DFT results

Formula  Space group  Theory  Result
L21 InPd2Tm  -  r2SCAN meta-GGA  states at the Fermi level per eV per atom of its element (Tm 5d) 0.55; states at the Fermi level per eV per atom of its element (Pd 4d) 0.22; states at the Fermi level per eV per atom of its element (In 5s) 0.047; states at the Fermi level per eV per atom of its element (In 5p) 0.56
Ga4AuAg3Ba2  P-4m2  r2SCAN meta-GGA  absorption of a small sphere in water (400 to 700 nm) 28 μm²/μm³; absorption of a small sphere in water (700 to 1350 nm) 4.4 μm²/μm³
LaAgZn  C2/m  r2SCAN meta-GGA  nearest neighbours (Zn–Zn) 2.64 Å; nearest neighbours (Ag–Zn) 2.71 Å; nearest neighbours (La–Ag) 3.18 Å
Zr8Co2C  C2/m  r2SCAN meta-GGA  mean Bader basin volume (Zr) 19.0 Å³; mean Bader basin volume (Co) 21.7 Å³; mean Bader basin volume (C) 14.9 Å³
ScY2La3Te6  C2/m  r2SCAN+rVV10  interband ε2 (0.5 eV) 16; interband ε2 (0.75 eV) 5.7; interband ε2 (1 eV) 3.6; interband ε2 (1.25 eV) 3.1; interband ε2 (1.5 eV) 3.2; interband ε2 (2 eV) 3.3
Al2Ni3Fe3  Pmmm  r2SCAN meta-GGA  reflectance (450 nm) 51 %; reflectance (550 nm) 52 %; reflectance (633 nm) 52 %; reflectance (650 nm) 53 %
CuC2O2N2H10Cl2  P-1  r2SCAN+rVV10  net moment 0.00 μB per atom
Ga6Cu4Ca  P-6m2  r2SCAN meta-GGA  nearest neighbours (Cu–Ga) 2.47 Å; nearest neighbours (Ca–Ga) 3.15 Å
MnZnMgF6  P-31c  r2SCAN+U  electron density of states mass 0.53 m_e; effective density of conduction states at 300 K 9.6e+18 per cm³; distance to the next conduction band of its spin 1.67 eV; hole density of states mass 39 m_e; effective density of valence states at 300 K 6.2e+21 per cm³; distance to the next valence band of its spin 0.00 eV
In6Ho11Ge4  I4/mmm  r2SCAN meta-GGA  mean Bader charge (Ho) 1.44 e; mean Bader charge (In) -1.27 e; mean Bader charge (Ge) -2.05 e
SnScH  P-6m2  r2SCAN meta-GGA  interband ε2 (0.5 eV) 0.00; interband ε2 (0.75 eV) 1.0; interband ε2 (1 eV) 7.0; interband ε2 (1.25 eV) 14; interband ε2 (1.5 eV) 12; interband ε2 (2 eV) 17
Ir5Ni  Cmmm  r2SCAN meta-GGA  interband ε2 (0.5 eV) 203; interband ε2 (0.75 eV) 151; interband ε2 (1 eV) 88; interband ε2 (1.25 eV) 63; interband ε2 (1.5 eV) 51; interband ε2 (2 eV) 37